DFT results

## SiWO5 (C2/c)
GGA-PBEsol results
mean electronic relative permittivity: 4.723
long-wavelength refractive index (mean over directions): 2.173

## ZnSe (P3m1)
r²SCAN+D3(BJ) results
mean electronic relative permittivity: 6.351
long-wavelength refractive index (mean over directions): 2.520
lab value: ZnSe (F-43m): refractive index = 2.4 (at 2500 nm); ZnSe (zincblende, F-43m): electronic permittivity = 6.1

## Ba2BeN2 (I4/mmm)
DFT-LDA results
remark: doubtful
mean electronic relative permittivity: 6.876
long-wavelength refractive index (mean over directions): 2.622

## Li2V2Se5S (P1)
GGA-PBEsol results
remark: doubtful: it relaxed to a cell whose proportions differ from the given one's by over 8%
mean electronic relative permittivity: 9.094
long-wavelength refractive index (mean over directions): 3.016

## InGa2P3 (Cmc21), -2.4% isotropic strain within the (100) plane
GGA-PBEsol results
remark: doubtful
mean electronic relative permittivity: 10.51
long-wavelength refractive index (mean over directions): 3.242

## LiLuSi2O6 (R-3)
r²SCAN+D3(BJ)-ATM results
mean electronic relative permittivity: 3.126
long-wavelength refractive index (mean over directions): 1.768
birefringence (extraordinary less ordinary index): 0.120

## SrGe4Se2S3 (Immm)
r²SCAN results
remark: doubtful
mean electronic relative permittivity: 20.41
long-wavelength refractive index (mean over directions): 4.518

## NaLuPoTe (R3m), superlattice with 1/1 periodicity
r²SCAN results
mean electronic relative permittivity: 7.140
long-wavelength refractive index (mean over directions): 2.672

## Na3Tl2Br5 (C2/m)
r²SCAN results
mean electronic relative permittivity: 3.397
long-wavelength refractive index (mean over directions): 1.843

## In2C3N6 (R-3c)
r²SCAN results
mean electronic relative permittivity: 3.815
long-wavelength refractive index (mean over directions): 1.953
birefringence (extraordinary less ordinary index): 0.582

## Rb2TeBr5Cl (I4)
GGA-PBEsol results
mean electronic relative permittivity: 4.064
long-wavelength refractive index (mean over directions): 2.016
birefringence (extraordinary less ordinary index): -0.079

## Ba2AlGa3O8 (P1)
GGA-PBEsol results
mean electronic relative permittivity: 3.387
long-wavelength refractive index (mean over directions): 1.840